Calculations on BaCaHfTiO₆ [F4̄3m, no. 216] with MACE-MPA-0+D3(BJ) (machine-learned potential) yield an E_form of -3.42 eV/atom. Calculations on NbTi3Si4 [Pm] with vdW-DF-cx yield an E_form of -0.77 eV/atom. Calculations on Zr₄Nb₂C₃N₃ [P3̄m1, no. 164] with PET-OMat-S (machine-learned potential) yield an E_form of -1.21 eV/atom. With DFT-r2SCAN, we obtain for NaCa₂LaTi₄O₁₂ [P4̄2m, no. 111] (remark: doubtful: it includes the strain energy of another functional's geometry) an E_form of -3.38 eV/atom. With DFT-PBEsol, we obtain for RuTiS4 [Cmmm] an E_form of -0.75 eV/atom. With DFT-PBEsol, we obtain for ordered Mg₀.₂Hg₀.₈S [I4̄, no. 82] an E_form of -0.42 eV/atom. With DFT-PBEsol, we obtain for W₂NbReS₈ [P3m1, no. 156] (remark: doubtful: it includes the strain energy of another functional's geometry) an E_form of -0.89 eV/atom. Calculations on BaLaZn2Ge2 [P-6m2] with RPBE (remark: doubtful: it includes the strain energy of another functional's geometry) yield an E_form of -0.58 eV/atom. With PET-OMAD-S (machine-learned potential), we obtain for TaMoCN [P3m1, no. 156] an E_form of -0.55 eV/atom. Calculations on Mo₃Fe₃Ga₂ [R3̄m, no. 166] with MACE-MPA-0 (machine-learned potential) yield an E_form of 0.01 eV/atom. With DFT-PBEsol, we obtain for BaPbTi₂O₆ [Pmm2, no. 25] an E_form of -2.82 eV/atom. With SevenNet-0 (machine-learned potential), we obtain for ordered Sn₀.₃Ge₀.₃Si₀.₄ [Imm2, no. 44] an E_form of 0.08 eV/atom.